DFT results

## Ti2Rh3Cu in P-3m1, #164
rev-vdW-DF2 results
remark: doubtful: it includes the strain energy of another functional's geometry
energy of formation: -0.67 eV per atom

## Pd2Au3In2 in C2/m, #12
MACE-MPA-0 (machine-learned potential) results
energy of formation: -0.30 eV per atom